DFT results

compound; method; CBO (second layer relative to the first layer) [eV]; VBO (first layer relative to the second layer) [eV]; computed Eg(first layer) [eV]; computed Eg(second layer) [eV]
In0.4375Al0.5625As0.625P0.375/Al0.6875Ga0.3125As on In0.1875Al0.8125As(001); HSE06 with spin–orbit coupling; -0.0459; -0.114; 1.99; 1.83
interface of Si with Ge0.125Si0.875, pseudomorphic on Si(110); HSE06 with spin–orbit coupling; 0.0326; -0.139; 1.12; 1.02
interface of Cd0.875Hg0.125S with ZnTe0.375Se0.625, pseudomorphic on InP(001); HSE06 with spin–orbit coupling; 0.950; -0.947; 1.84; 1.84
CdSe/MgSe on ZnTe(001); HSE06 with spin–orbit coupling; 1.28; 0.730; 1.38; 3.39